Calculated properties

Calculations on a (101)-oriented Fe4Rh5Cu surface (#123) (11.7 Å slab) with DFT-r2SCAN yield a WF of 4.02 eV.

Calculations on the (100) surface of YGeS (I4/mmm) (7.5 Å film) with DFT-r2SCAN yield a WF of 4.78 eV.

With HSE12, we obtain for a film, in (100) orientation, of BaPtAuBi2 (ca. 10 Å thick, in the ordered crystal's own setting, outermost Bi sites occupied by Sb) a WF of 3.82 eV.

With EV93, we obtain for a (110)-oriented Ti8Ir2Ga surface (#12) (4.1 Å slab) a WF of 3.03 eV.